Relaxed structures from a DFT study of B on Si's site at the Si core of the 90° Shockley partial in SiC (F-43m)

They can include metastable forms and reference structures, such as a clean host or a free molecule. Learned potentials proposed many of the starting structures, and made any amorphous part.

The defect in the dipole's cell (BC288Si287, charge +2, net moment 1 μB), relaxed in r2SCAN:
576
Lattice="15.0888 -15.1411 0.0158 16.9147 15.1411 -0.0209 0 0 12.3218" pbc="T T T"
C 8.44 -7.884 0.014
Si 15.607 -7.251 0.005
C 15.636 -5.357 0.006
C 20.927 -5.385 0.009
Si 22.7 -4.786 0.025
Si 6.594 -4.711 0.008
Si 17.428 -4.736 0.005
C 22.75 -2.902 0.025
C 27.846 -2.91 0.006
C 17.526 -2.844 0.003
Si 2.879 -2.203 0.002
C 16.278 2.217 0.001
C 27.275 2.161 0.001
C 11.101 2.38 0.02
Si 18.086 2.845 -0.003
Si 12.85 2.929 0.019
C 18.155 4.734 0.002
C 23.55 4.678 0.027
C 12.88 4.784 0.014
Si 25.353 5.327 0.002
Si 9.36 5.397 -0.004
Si 14.643 5.394 0.008
Si 19.953 5.352 0.004
C 9.347 7.245 0.001
C 14.641 7.266 0.008
C 19.966 7.251 0
Si 11.11 7.864 0.024
Si 16.405 7.895 0
Si 21.754 7.879 0.004
C 11.083 9.722 0.049
C 16.364 9.781 -0.005
C 21.727 9.784 -0.008
Si 12.829 10.364 0.006
Si 18.127 10.411 -0.01
Si 10.916 0.553 0.132
Si 23.547 2.752 0.064
Si 24.521 -2.321 0.17
C 25.056 -0.498 0.604
Si 8.832 0.528 1.246
C 26.592 -0.489 1.312
C 13.066 -12.929 1.539
Si 14.827 -12.291 1.54
C 14.746 -10.4 1.544
C 20.046 -10.372 1.527
Si 11.132 -9.799 1.548
Si 16.514 -9.771 1.542
C 11.125 -7.875 1.543
C 16.493 -7.883 1.544
C 21.782 -7.882 1.541
Si 18.265 -7.255 1.543
Si 12.923 -7.24 1.544
C 18.289 -5.372 1.545
C 7.545 -5.303 1.544
C 12.948 -5.327 1.541
Si 20.065 -4.756 1.548
Si 9.358 -4.668 1.513
Si 14.759 -4.72 1.545
C 20.142 -2.872 1.543
C 3.829 -2.817 1.547
C 14.851 -2.822 1.543
C 9.402 -2.735 1.461
Si 16.68 -2.203 1.539
Si 11.319 -2.142 1.525
C 22.164 -0.385 1.49
C 16.911 -0.315 1.525
Si 3.501 0.343 1.541
Si 18.751 0.311 1.499
Si 30.186 0.317 1.5
C 3.281 2.226 1.521
C 18.958 2.198 1.53
C 8.469 2.334 1.498
Si 26.274 2.727 1.549
Si 20.797 2.802 1.534
Si 4.997 2.904 1.51
Si 15.437 2.86 1.547
Si 10.219 2.972 1.546
C 15.501 4.743 1.546
C 20.847 4.706 1.542
C 26.247 4.668 1.536
Si 6.706 5.407 1.514
Si 17.282 5.373 1.543
C 22.666 7.248 1.546
C 17.293 7.262 1.541
Si 13.753 7.885 1.549
Si 19.073 7.89 1.539
C 13.716 9.758 1.549
C 19.041 9.787 1.532
Si 15.464 10.402 1.535
Si 20.819 10.424 1.531
C 15.375 12.287 1.519
Si 17.113 12.933 1.515
C 16.913 14.826 1.498
Si 23.551 -7.288 1.555
Si 7.542 -7.24 1.556
C 23.543 -5.444 1.561
Si 25.292 -4.831 1.627
Si 21.919 -2.275 1.555
Si 26.964 -2.323 1.553
Si 5.609 -2.155 1.557
C 5.365 -0.262 1.577
C 11.745 -0.287 1.576
Si 13.491 0.344 1.56
C 13.657 2.23 1.551
C 10.231 4.81 1.55
Si 22.656 5.323 1.566
Si 12.001 5.4 1.553
C 11.994 7.255 1.561
C 25.262 -2.99 1.716
C 24.386 2.106 1.655
Si 23.917 0.232 1.868
C 9.116 -0.281 2.924
Si 8.59 -2.112 3.033
C 29.288 -0.33 3.001
Si 21.334 0.266 3.019
Si 27.406 0.269 2.957
Si 7.583 2.968 3.029
C 15.729 -12.924 3.08
Si 17.476 -12.285 3.083
C 12.055 -10.413 3.085
C 17.406 -10.403 3.083
Si 13.837 -9.773 3.084
Si 19.158 -9.761 3.08
C 8.441 -7.886 3.094
C 13.818 -7.871 3.086
C 19.137 -7.892 3.084
Si 15.606 -7.25 3.085
Si 20.899 -7.274 3.085
Si 10.232 -7.23 3.084
C 15.633 -5.356 3.086
C 20.903 -5.419 3.088
C 10.247 -5.298 3.075
Si 22.669 -4.846 3.095
Si 12.067 -4.694 3.09
Si 17.425 -4.737 3.086
Si 6.648 -4.65 3.088
C 22.672 -3.021 3.091
C 27.849 -2.897 3.099
C 12.143 -2.787 3.102
C 17.517 -2.846 3.083
C 6.647 -2.674 3.082
Si 2.868 -2.202 3.077
Si 14.006 -2.185 3.095
Si 19.315 -2.227 3.08
C 2.644 -0.308 3.066
C 14.274 -0.299 3.117
C 19.53 -0.338 3.059
Si 0.834 0.326 3.057
Si 16.094 0.33 3.09
Si 10.875 0.361 3.102
C 11.028 2.245 3.072
C 16.285 2.215 3.084
C 21.657 2.153 3.096
C 27.252 2.167 3.061
C 5.838 2.35 3.061
Si 18.091 2.842 3.076
Si 29.041 2.825 3.055
Si 12.802 2.871 3.082
C 12.853 4.745 3.089
C 18.161 4.735 3.08
C 23.547 4.679 3.127
C 7.589 4.811 3.052
Si 25.354 5.324 3.084
Si 9.349 5.415 3.082
Si 14.627 5.373 3.085
Si 19.96 5.356 3.082
C 9.343 7.26 3.089
C 14.632 7.251 3.087
C 19.977 7.262 3.078
Si 11.111 7.859 3.106
Si 16.399 7.887 3.08
Si 21.771 7.898 3.082
C 11.092 9.707 3.131
C 16.36 9.774 3.075
C 21.761 9.825 3.071
Si 12.827 10.367 3.094
Si 18.124 10.407 3.069
C 18.028 12.297 3.057
Si 14.466 12.922 3.05
Si 6.032 0.502 3.185
Si 23.536 2.754 3.184
Si 24.353 -2.346 3.268
C 23.839 -0.513 3.732
Si 8.121 0.53 4.247
C 22.297 -0.505 4.405
C 26.736 -0.377 4.543
C 13.048 -12.933 4.617
Si 14.818 -12.296 4.621
C 14.741 -10.403 4.625
C 20.042 -10.369 4.632
Si 11.151 -9.776 4.629
Si 16.51 -9.773 4.625
C 11.135 -7.861 4.627
C 16.49 -7.885 4.626
C 21.783 -7.881 4.629
Si 18.262 -7.26 4.626
Si 23.551 -7.28 4.645
Si 7.541 -7.241 4.633
Si 12.928 -7.235 4.63
C 18.283 -5.379 4.627
C 23.545 -5.429 4.649
C 7.544 -5.307 4.628
C 12.953 -5.327 4.634
Si 20.059 -4.771 4.627
Si 9.352 -4.667 4.627
Si 14.763 -4.722 4.631
C 20.128 -2.897 4.623
C 3.807 -2.835 4.612
C 14.858 -2.828 4.637
C 9.389 -2.733 4.632
Si 21.902 -2.332 4.613
Si 26.959 -2.268 4.629
Si 5.572 -2.161 4.609
Si 16.682 -2.204 4.629
C 5.189 -0.291 4.646
C 16.912 -0.317 4.631
Si 3.428 0.334 4.627
Si 18.731 0.314 4.608
Si 30.157 0.314 4.561
C 3.27 2.225 4.614
C 13.635 2.23 4.629
C 18.946 2.203 4.62
C 8.45 2.33 4.554
Si 20.777 2.816 4.621
Si 26.345 2.807 4.634
Si 4.989 2.909 4.612
Si 10.197 2.918 4.594
Si 15.43 2.856 4.621
C 15.494 4.739 4.624
C 20.84 4.716 4.626
C 26.283 4.713 4.619
C 10.224 4.773 4.616
Si 22.649 5.334 4.647
Si 6.706 5.406 4.603
Si 11.989 5.384 4.627
Si 17.279 5.368 4.62
C 11.989 7.243 4.641
C 17.289 7.256 4.619
C 22.663 7.254 4.627
Si 13.75 7.875 4.627
Si 19.07 7.884 4.618
C 13.715 9.746 4.627
C 19.035 9.778 4.609
Si 15.461 10.4 4.612
Si 20.811 10.414 4.607
C 15.368 12.289 4.596
Si 17.107 12.932 4.592
C 16.896 14.826 4.569
Si 25.301 -4.821 4.685
C 25.277 -2.971 4.74
Si 11.273 -2.154 4.666
C 11.556 -0.264 4.726
Si 13.436 0.357 4.655
C 24.562 2.142 4.739
Si 24.989 0.26 4.951
C 7.888 -0.268 5.967
Si 21.509 0.257 6.048
Si 8.312 -2.141 6.102
C 19.622 -0.342 6.105
C 29.367 -0.335 6.119
Si 0.811 0.322 6.149
Si 27.57 0.266 6.077
Si 6.046 0.361 6.139
C 5.899 2.244 6.136
C 21.69 2.154 6.137
Si 7.608 2.94 6.103
C 7.593 4.785 6.139
Si 18.12 10.404 6.147
C 18.023 12.294 6.135
Si 14.47 12.911 6.138
C 15.724 -12.925 6.164
Si 17.473 -12.287 6.167
C 12.058 -10.409 6.169
C 17.406 -10.401 6.168
Si 13.839 -9.773 6.168
Si 19.159 -9.755 6.17
C 8.44 -7.884 6.174
C 13.821 -7.874 6.168
C 19.144 -7.881 6.17
Si 15.607 -7.252 6.168
Si 20.911 -7.26 6.17
Si 10.232 -7.233 6.17
C 15.637 -5.358 6.17
C 20.927 -5.387 6.172
C 10.251 -5.303 6.168
Si 22.699 -4.787 6.187
Si 6.594 -4.709 6.162
Si 12.068 -4.692 6.183
Si 17.428 -4.737 6.168
C 22.75 -2.903 6.186
C 27.845 -2.912 6.166
C 6.522 -2.808 6.15
C 12.144 -2.777 6.207
C 17.527 -2.846 6.166
Si 2.86 -2.207 6.154
Si 14.002 -2.191 6.183
Si 19.33 -2.225 6.156
C 2.617 -0.316 6.166
C 14.24 -0.302 6.192
Si 16.076 0.331 6.167
C 16.273 2.214 6.164
C 27.275 2.161 6.163
C 11.054 2.336 6.158
Si 18.083 2.843 6.157
Si 23.547 2.752 6.224
Si 29.05 2.833 6.15
Si 12.83 2.91 6.162
C 18.153 4.732 6.162
C 23.55 4.678 6.187
C 12.863 4.767 6.169
Si 25.353 5.327 6.162
Si 9.356 5.387 6.159
Si 14.633 5.384 6.165
Si 19.952 5.35 6.165
C 9.346 7.238 6.166
C 19.964 7.249 6.161
C 14.633 7.257 6.167
Si 11.107 7.86 6.183
Si 16.399 7.889 6.159
Si 21.753 7.878 6.164
C 11.081 9.719 6.21
C 16.358 9.774 6.153
C 21.726 9.783 6.151
Si 12.827 10.361 6.166
Si 24.521 -2.322 6.331
Si 10.943 0.525 6.306
C 25.057 -0.498 6.764
C 26.592 -0.49 7.473
Si 8.644 0.514 7.466
C 22.167 -0.385 7.65
C 8.489 2.331 7.642
C 13.063 -12.931 7.703
Si 14.824 -12.293 7.705
C 14.745 -10.403 7.707
C 20.054 -10.399 7.704
Si 11.132 -9.801 7.711
Si 16.512 -9.772 7.707
C 11.126 -7.877 7.709
C 16.493 -7.885 7.707
C 21.784 -7.897 7.709
Si 18.264 -7.256 7.708
Si 23.551 -7.294 7.717
Si 7.539 -7.245 7.714
Si 12.925 -7.246 7.71
C 18.29 -5.374 7.708
C 23.542 -5.449 7.723
C 7.532 -5.31 7.704
C 12.953 -5.338 7.715
Si 20.066 -4.758 7.71
Si 14.764 -4.726 7.712
Si 9.336 -4.647 7.69
C 20.144 -2.873 7.703
C 3.795 -2.84 7.697
C 14.86 -2.829 7.717
C 9.335 -2.665 7.669
Si 21.921 -2.275 7.716
Si 26.964 -2.325 7.714
Si 5.563 -2.204 7.692
Si 16.686 -2.207 7.705
C 5.309 -0.307 7.696
C 16.917 -0.318 7.692
Si 3.47 0.329 7.693
Si 18.756 0.31 7.661
Si 30.179 0.315 7.666
Si 13.461 0.377 7.739
C 3.292 2.216 7.689
C 13.645 2.244 7.707
C 18.957 2.196 7.691
Si 26.273 2.727 7.71
Si 20.797 2.8 7.694
Si 5.023 2.87 7.68
Si 10.242 2.935 7.713
Si 15.436 2.864 7.702
C 15.495 4.743 7.705
C 20.845 4.703 7.702
C 26.246 4.667 7.697
C 10.236 4.78 7.715
Si 22.654 5.319 7.725
Si 6.711 5.388 7.684
Si 11.998 5.395 7.711
Si 17.278 5.37 7.702
C 11.991 7.249 7.72
C 22.662 7.242 7.707
C 17.286 7.257 7.701
Si 13.75 7.881 7.709
Si 19.065 7.881 7.698
C 13.712 9.754 7.709
C 19.027 9.775 7.691
Si 15.461 10.399 7.695
Si 20.801 10.404 7.688
C 15.37 12.283 7.68
Si 17.108 12.929 7.676
C 16.9 14.822 7.67
Si 25.291 -4.834 7.788
Si 11.26 -2.108 7.75
C 24.386 2.106 7.816
C 25.261 -2.992 7.876
C 11.573 -0.194 7.908
Si 23.918 0.231 8.028
C 8.086 -0.246 9.102
Si 27.405 0.267 9.121
C 15.734 -12.927 9.242
Si 17.483 -12.291 9.244
C 12.054 -10.417 9.247
C 17.407 -10.408 9.245
Si 13.837 -9.778 9.246
Si 19.161 -9.773 9.243
C 13.821 -7.879 9.247
C 19.138 -7.9 9.246
Si 15.607 -7.255 9.247
Si 20.899 -7.28 9.247
Si 10.228 -7.229 9.245
C 15.639 -5.362 9.248
C 20.903 -5.423 9.25
C 10.24 -5.288 9.235
Si 6.597 -4.708 9.245
Si 17.428 -4.738 9.247
C 6.534 -2.797 9.234
C 17.525 -2.849 9.244
Si 2.861 -2.212 9.238
Si 19.321 -2.227 9.241
Si 8.333 -2.146 9.2
C 2.649 -0.318 9.231
C 19.537 -0.338 9.219
C 29.285 -0.332 9.166
Si 0.836 0.322 9.223
Si 16.095 0.332 9.245
Si 21.338 0.266 9.18
Si 6.114 0.371 9.21
C 5.926 2.24 9.219
C 11.071 2.184 9.246
C 16.279 2.216 9.241
C 27.25 2.166 9.222
Si 18.09 2.84 9.235
Si 29.039 2.822 9.217
Si 7.634 2.927 9.197
Si 12.824 2.897 9.246
C 18.156 4.731 9.239
C 7.604 4.774 9.225
Si 19.954 5.348 9.242
Si 25.353 5.323 9.245
Si 9.36 5.401 9.244
Si 14.632 5.379 9.246
C 9.344 7.248 9.248
C 19.965 7.248 9.238
C 14.631 7.254 9.248
Si 16.398 7.887 9.241
Si 21.754 7.877 9.243
C 16.357 9.773 9.235
C 21.727 9.785 9.23
Si 18.119 10.402 9.23
C 18.024 12.293 9.218
Si 14.466 12.92 9.213
C 8.438 -7.887 9.254
Si 22.669 -4.847 9.256
Si 12.064 -4.693 9.251
C 22.673 -3.022 9.252
C 27.848 -2.898 9.261
C 12.134 -2.785 9.263
Si 14 -2.19 9.256
C 14.25 -0.297 9.27
B 11.232 0.59 9.297
C 21.658 2.153 9.257
Si 23.536 2.753 9.345
C 23.546 4.677 9.287
C 12.856 4.758 9.251
Si 11.111 7.856 9.266
C 11.091 9.704 9.292
Si 12.827 10.365 9.255
Si 24.354 -2.347 9.429
C 23.84 -0.514 9.893
C 22.299 -0.505 10.566
C 26.735 -0.377 10.705
C 11.395 -0.171 10.715
Si 30.161 0.313 10.725
Si 8.534 0.499 10.7
C 16.904 14.825 10.734
C 13.05 -12.934 10.777
Si 14.82 -12.298 10.781
C 14.741 -10.406 10.786
C 20.056 -10.397 10.779
Si 11.15 -9.778 10.787
Si 16.51 -9.775 10.784
C 11.136 -7.864 10.782
C 16.49 -7.887 10.787
C 21.785 -7.889 10.787
Si 18.261 -7.26 10.784
Si 23.552 -7.282 10.803
Si 7.537 -7.247 10.796
Si 12.93 -7.24 10.785
C 18.285 -5.38 10.787
C 23.545 -5.43 10.808
C 7.53 -5.316 10.786
C 12.959 -5.337 10.782
Si 20.059 -4.77 10.787
Si 25.301 -4.821 10.846
Si 9.332 -4.656 10.774
Si 14.766 -4.726 10.786
C 20.13 -2.896 10.784
C 3.801 -2.84 10.78
C 14.866 -2.831 10.785
C 9.323 -2.69 10.752
Si 21.903 -2.331 10.774
Si 26.959 -2.268 10.791
Si 5.566 -2.198 10.776
Si 16.687 -2.206 10.783
Si 11.222 -2.104 10.765
C 5.315 -0.299 10.754
C 16.917 -0.317 10.78
Si 3.489 0.33 10.759
Si 18.735 0.314 10.764
Si 13.437 0.397 10.797
C 3.297 2.218 10.762
C 18.945 2.202 10.779
C 8.512 2.305 10.753
C 13.647 2.254 10.79
Si 20.777 2.815 10.782
Si 26.344 2.807 10.795
Si 5.028 2.871 10.762
Si 10.272 2.927 10.779
Si 15.441 2.866 10.784
C 15.499 4.746 10.786
C 20.838 4.714 10.787
C 26.282 4.712 10.78
C 10.239 4.775 10.775
Si 22.647 5.331 10.809
Si 6.712 5.395 10.763
Si 12.003 5.394 10.797
Si 17.282 5.37 10.782
C 11.993 7.249 10.804
C 22.659 7.248 10.788
C 17.289 7.258 10.781
Si 13.754 7.88 10.791
Si 19.068 7.881 10.779
C 13.717 9.75 10.789
C 19.03 9.776 10.771
Si 15.463 10.402 10.775
Si 20.805 10.404 10.77
C 15.372 12.291 10.759
Si 17.112 12.932 10.756
C 25.277 -2.972 10.901
C 24.561 2.141 10.9
Si 24.988 0.259 11.112
C 7.875 -0.294 12.21
Si 21.509 0.257 12.209
Si 27.571 0.267 12.238
C 15.732 -12.925 12.318
Si 17.481 -12.289 12.317
C 12.058 -10.408 12.328
C 17.409 -10.403 12.321
Si 13.839 -9.772 12.328
Si 19.161 -9.756 12.315
C 13.821 -7.873 12.327
C 19.145 -7.881 12.321
Si 20.91 -7.257 12.325
Si 10.233 -7.234 12.32
C 10.252 -5.308 12.303
Si 12.067 -4.69 12.31
C 6.524 -2.813 12.322
C 12.145 -2.775 12.291
Si 8.313 -2.165 12.285
Si 14.002 -2.186 12.314
Si 19.33 -2.224 12.316
C 2.676 -0.31 12.312
C 14.252 -0.299 12.312
C 19.62 -0.341 12.265
C 29.369 -0.335 12.28
Si 0.84 0.325 12.302
Si 16.081 0.334 12.308
Si 6.091 0.365 12.31
C 5.912 2.247 12.3
C 21.689 2.154 12.299
Si 29.051 2.834 12.31
Si 7.616 2.942 12.299
C 7.599 4.787 12.297
C 18.036 12.303 12.301
Si 14.472 12.913 12.3
